Computed values

InGaSe2 (space group Cm), sheet, 2 layers / HSE06@PBE / calculated E$_{gap}$ 1.73 eV
CuAgGa$_{2}$Se$_{4}$ (space group I$\bar{4}$) / B3LYP / calculated largest gap near E$_{F}$ 1.559 eV / calculated occupied-unoccupied gap 1.559 eV